Computed values

With RPBE//rev-vdW-DF2, we obtain for the net ALD reaction MoBr₄(g) + 4/3 NH₃(g) → Mo(s) + 4 HBr(g) + 2/3 N₂(g) (remark: this method missed its lab check, putting depositions too far uphill) an electronic reaction energy of 2.12 eV, a reaction free energy with each gas at 1 bar (200 °C) of 0.33 eV, a reaction free energy with each gas at 1 bar (300 °C) of 0.05 eV and a reaction free energy with each gas at 1 bar (400 °C) of -0.22 eV.
Calculations on the reaction 1/2 [RhCl(PF3)2]2(g) + 1/2 SiH4(g) → Rh(s) + 2 PF3(g) + 1/2 SiCl2(g) + H2(g) with RPBE//rev-vdW-DF2 (remark: this method missed its lab check, putting depositions too far uphill) yield an electronic reaction energy of 0.87 eV, a reaction free energy with each gas at 1 bar (200 °C) of -1.15 eV, a reaction free energy with each gas at 1 bar (300 °C) of -1.53 eV and a reaction free energy with each gas at 1 bar (400 °C) of -1.90 eV.
Calculations on the reaction Ru(C6H6)(tmm)(g) + 8 O3(g) → Ru(s) + C6H6(g) + 4 CO2(g) + 3 H2(g) + 8 O2(g) (tmm: trimethylenemethane) with rev-vdW-DF2 (remark: this method missed its lab check, putting depositions too far uphill) yield an electronic reaction energy of -27.86 eV, a reaction free energy with each gas at 1 bar (200 °C) of -32.75 eV, a reaction free energy with each gas at 1 bar (300 °C) of -33.69 eV and a reaction free energy with each gas at 1 bar (400 °C) of -34.62 eV.